Calculated properties

We ran transition-state theory with Eckart tunneling on PBE0-D3(BJ)//ωB97X-D3(BJ) on the vapor-phase conversion of CoH(PF3)3 into CoH2(CH3)(PF3)3 via CH4 oxidative addition (remark: the same calculation in ωB97M-V missed its lab check on rates; may be far slower at low pressure) and found that its log10 k_HPL at 100 °C (k in cm³/molecule/s) is -18.9, its log10 k_HPL at 200 °C (k in cm³/molecule/s) is -17.7, its log10 k_HPL at 300 °C (k in cm³/molecule/s) is -16.9 and its log10 k_HPL at 400 °C (k in cm³/molecule/s) is -16.4.
We ran transition-state theory with Eckart tunneling on PBE0-D3(BJ)//ωB97X-D3(BJ) on the gas-phase protolysis InHF2 + H2 → InH2F + HF (remark: the same calculation in ωB97M-V missed its lab check on rates) and found that its log10 k_HPL at 100 °C (k in cm³/molecule/s) is -21.2, its log10 k_HPL at 200 °C (k in cm³/molecule/s) is -19.2, its log10 k_HPL at 300 °C (k in cm³/molecule/s) is -17.9 and its log10 k_HPL at 400 °C (k in cm³/molecule/s) is -16.9.
We ran transition-state theory with Eckart tunneling on ωB97M-V//ωB97X-D3(BJ) on the protolytic elimination of CH4 from SiCl3CH3 + HCl to form SiCl4 in the gas phase (remark: this method missed its lab check on rates) and found that its log10 k_HPL at 100 °C (k in cm³/molecule/s) is -43.8, its log10 k_HPL at 200 °C (k in cm³/molecule/s) is -37.4, its log10 k_HPL at 300 °C (k in cm³/molecule/s) is -33.2 and its log10 k_HPL at 400 °C (k in cm³/molecule/s) is -30.2.
When the gas-phase protolysis WOF4 + CH3SH → WO(CH3S)F3 + HF is calculated with transition-state theory with Eckart tunneling on PW6B95-D3(BJ)//ωB97X-D3(BJ) (remark: the same calculation in ωB97M-V missed its lab check on rates), the log10 k_HPL at 100 °C (k in cm³/molecule/s) is -20.2, the log10 k_HPL at 200 °C (k in cm³/molecule/s) is -18.9, the log10 k_HPL at 300 °C (k in cm³/molecule/s) is -18.0 and the log10 k_HPL at 400 °C (k in cm³/molecule/s) is -17.4.
We ran transition-state theory with Eckart tunneling on CCSD(T)//ωB97X-D3(BJ) (ωB97X-V for some structures) on the homogeneous gas reaction in which MoHCl4 and SiH4 swap ligands to yield MoH2Cl3 and SiH3Cl (remark: not checked against measurements; its basis overbinds saddles with such heavy atoms, so the barrier is probably too low) and found that its log10 k_HPL at 100 °C (k in cm³/molecule/s) is -20.2, its log10 k_HPL at 200 °C (k in cm³/molecule/s) is -18.8, its log10 k_HPL at 300 °C (k in cm³/molecule/s) is -17.9 and its log10 k_HPL at 400 °C (k in cm³/molecule/s) is -17.2.
We ran transition-state theory with Eckart tunneling on PW6B95-D3(BJ)//ωB97X-D3(BJ) on the protolytic elimination of C2H6 from Al(C2H5)3 + CH3SH to form Al(C2H5)2(CH3S) in the gas phase (remark: the same calculation in ωB97M-V missed its lab check on rates) and found that its log10 k_HPL at 100 °C (k in cm³/molecule/s) is -15.5, its log10 k_HPL at 200 °C (k in cm³/molecule/s) is -15.3, its log10 k_HPL at 300 °C (k in cm³/molecule/s) is -15.2 and its log10 k_HPL at 400 °C (k in cm³/molecule/s) is -15.1.
We ran transition-state theory with Eckart tunneling on PBE0-D3(BJ)//ωB97X-D3(BJ) on the vapor-phase conversion of Pt(CH3)2 into PtH(CH3)2F via HF oxidative addition (remark: the same calculation in ωB97M-V missed its lab check on rates; may be far slower at low pressure) and found that its log10 k_HPL at 100 °C (k in cm³/molecule/s) is -19.6, its log10 k_HPL at 200 °C (k in cm³/molecule/s) is -18.1, its log10 k_HPL at 300 °C (k in cm³/molecule/s) is -17.1 and its log10 k_HPL at 400 °C (k in cm³/molecule/s) is -16.4.
We ran transition-state theory with Eckart tunneling on PW6B95-D3(BJ)//ωB97X-D3(BJ) on the gas-phase reaction Ir(Me-amd)(CO)2 + Cl → Ir(CH3NC(CH3)NCH2)(CO)2 + HCl (Me-amd: N,N'-dimethylacetamidinate) (remark: not checked against measurements; in ωB97M-V at 300 °C it's limited by collisions, so only an upper bound; overstated, as the saddle lies below the reactants; the pair may be trapped as a complex) and found that its log10 k_HPL at 100 °C (k in cm³/molecule/s) is -9.4, its log10 k_HPL at 200 °C (k in cm³/molecule/s) is -9.4, its log10 k_HPL at 300 °C (k in cm³/molecule/s) is -9.3 and its log10 k_HPL at 400 °C (k in cm³/molecule/s) is -9.3.
We ran transition-state theory with Eckart tunneling on PBE0-D3(BJ)//ωB97X-D3(BJ) on the protolytic elimination of CH4 from Si(CH3)3(OCH3) + CH3OH to form Si(CH3)2(OCH3)2 in the gas phase (remark: the same calculation in ωB97M-V missed its lab check on rates) and found that its log10 k_HPL at 100 °C (k in cm³/molecule/s) is -37.5, its log10 k_HPL at 200 °C (k in cm³/molecule/s) is -32.7, its log10 k_HPL at 300 °C (k in cm³/molecule/s) is -29.6 and its log10 k_HPL at 400 °C (k in cm³/molecule/s) is -27.4.
We ran transition-state theory with Eckart tunneling on PW6B95-D3(BJ)//ωB97X-D3(BJ) on the protolytic elimination of HCl from WCl6 + PH3 to form W(PH2)Cl5 in the gas phase (remark: the same calculation in ωB97M-V missed its lab check on rates) and found that its log10 k_HPL at 100 °C (k in cm³/molecule/s) is -30.3, its log10 k_HPL at 200 °C (k in cm³/molecule/s) is -26.6, its log10 k_HPL at 300 °C (k in cm³/molecule/s) is -24.1 and its log10 k_HPL at 400 °C (k in cm³/molecule/s) is -22.4.
When the gas-phase reaction Hf(CH3)2Cp2 + SiH(NH2)3 → HfH(CH3)2Cp + Si(NH2)3(cyclo[CHCHCHCHCH]) (second reactant: a molecular model of a hydride on nitride; surface modeled: silicon nitride) is calculated with transition-state theory with Eckart tunneling on PBE0-D3(BJ)//ωB97X-D3(BJ) (remark: not checked against measurements; another of the model's groups binds in the highest saddle, which may lie too low), the log10 k_HPL at 100 °C (k in cm³/molecule/s) is -35.7, the log10 k_HPL at 200 °C (k in cm³/molecule/s) is -31.7, the log10 k_HPL at 300 °C (k in cm³/molecule/s) is -29.1 and the log10 k_HPL at 400 °C (k in cm³/molecule/s) is -27.2.
When the ligand-exchange channel leading from SiH2(CH3)(N(CH3)2) + Al(CH3)3 to SiH(CH3)2(N(CH3)2) + AlH(CH3)2 in the gas phase is calculated with transition-state theory with Eckart tunneling on ωB97M-V//ωB97X-D3(BJ) (remark: not checked against measurements), the log10 k_HPL at 100 °C (k in cm³/molecule/s) is -23.7, the log10 k_HPL at 200 °C (k in cm³/molecule/s) is -22.0, the log10 k_HPL at 300 °C (k in cm³/molecule/s) is -20.8 and the log10 k_HPL at 400 °C (k in cm³/molecule/s) is -20.0.
We ran transition-state theory with Eckart tunneling on ωB97M-V//ωB97X-D3(BJ) on the protolytic elimination of HBr from BBr(OCH3)2 + CH3OH to form B(OCH3)3 in the gas phase (remark: this method missed its lab check on rates; overstated, as the saddle lies below the reactants) and found that its log10 k_HPL at 100 °C (k in cm³/molecule/s) is -15.7, its log10 k_HPL at 200 °C (k in cm³/molecule/s) is -15.6, its log10 k_HPL at 300 °C (k in cm³/molecule/s) is -15.5 and its log10 k_HPL at 400 °C (k in cm³/molecule/s) is -15.3.
When the homogeneous gas reaction in which HfF4 and BBr3 swap ligands to yield HfBrF3 and BBr2F is calculated with transition-state theory with Eckart tunneling on CCSD(T)//ωB97X-D3(BJ) (remark: not checked against measurements; part of the path wasn't followed, so the barrier may be higher; overstated, as the saddle lies below the reactants; its basis overbinds saddles with such heavy atoms, so the barrier is probably too low), the log10 k_HPL at 100 °C (k in cm³/molecule/s) is -12.8, the log10 k_HPL at 200 °C (k in cm³/molecule/s) is -13.1, the log10 k_HPL at 300 °C (k in cm³/molecule/s) is -13.3 and the log10 k_HPL at 400 °C (k in cm³/molecule/s) is -13.4.
When gas-phase oxidative addition of CH3CH2I at Ir(hfac)(CO) to form Ir(C2H5)(hfac)I(CO) (hfac: hexafluoroacetylacetonate) is calculated with transition-state theory with Eckart tunneling on PW6B95-D3(BJ)//ωB97X-D3(BJ) (remark: the same calculation in ωB97M-V missed its lab check on rates; overstated, as the saddle lies below the reactants; may be far slower at low pressure; backside and radical paths weren't searched), the log10 k_HPL at 100 °C (k in cm³/molecule/s) is -9.7, the log10 k_HPL at 200 °C (k in cm³/molecule/s) is -9.6, the log10 k_HPL at 300 °C (k in cm³/molecule/s) is -9.8 and the log10 k_HPL at 400 °C (k in cm³/molecule/s) is -10.3.
When the homogeneous gas reaction in which Mo(CH3)2F4 and Al(CH3)3 swap ligands to yield Mo(CH3)3F3 and Al(CH3)2F is calculated with transition-state theory with Eckart tunneling on PBE0-D3(BJ)//ωB97X-D3(BJ) (remark: not checked against measurements; a lower saddle may exist; overstated, as the saddle lies below the reactants; the pair may be trapped as a complex), the log10 k_HPL at 100 °C (k in cm³/molecule/s) is -13.1, the log10 k_HPL at 200 °C (k in cm³/molecule/s) is -13.7, the log10 k_HPL at 300 °C (k in cm³/molecule/s) is -14.1 and the log10 k_HPL at 400 °C (k in cm³/molecule/s) is -14.3.